the gas-phase reaction IrCp(CO)2 → IrCp(CO) + CO; PBE0-D3(BJ); reactant Ir-C distance to the leaving group 1.841 Å; total Wiberg-Mayer bond order to the leaving ligand 1.13; reciprocal of the compliance constant of the bond that breaks 442 N/m; Bader charge of the leaving ligand in the reactant -0.18 e; non-ZPE-corrected dissociation energy to fragments in their unrelaxed geometries 325 kJ mol⁻¹
gas-phase reaction IrCp(vtms)(CO) → IrCp(vtms) + CO, vtms: vinyltrimethylsilane; PBE0-D3(BJ); reactant Ir-C distance to the leaving group 1.818 Å; total Wiberg-Mayer bond order to the leaving ligand 1.21; reciprocal of the compliance constant of the bond that breaks 457 N/m; Bader charge of the leaving ligand in the reactant -0.21 e; non-ZPE-corrected dissociation energy to fragments in their unrelaxed geometries 340 kJ mol⁻¹